Calculated properties

clean Si(100)-p(2×2) with buckled dimers vs. amorphous Al₂O₃ with 7.2 OH/nm², initial uptake of B2H6 with no inhibitor, precursor at 10 Pa
functional: transition-state theory on HSE06-D3(BJ)//r2SCAN+rVV10 (no better than guessing on published processes)
remark: r2SCAN+rVV10 missed its lab check on sticking probabilities; first steps on ideal surfaces, not a film's selectivity; one patch of a glass that a learned potential made; the limits are for a further step that takes 1 s or no time; the slab has a lower form; this approach missed its lab check on selectivity; uptake on Al2O3 may be too high; uptake on bare Si may be too low
lower limit of the log10 uptake rate ratio (bare Si/Al₂O₃) at 400 °C: 1.0
lower limit of the log10 uptake rate ratio (bare Si/Al₂O₃) at 500 °C: -0.8
lower limit of the log10 uptake rate ratio (bare Si/Al₂O₃) at 600 °C: -2.1
upper bound on log10 of the ratio of the uptake rate on bare Si to that on Al₂O₃ at 400 °C: 5.0
upper bound on log10 of the ratio of the uptake rate on bare Si to that on Al₂O₃ at 500 °C: 4.4
upper bound on log10 of the ratio of the uptake rate on bare Si to that on Al₂O₃ at 600 °C: 3.8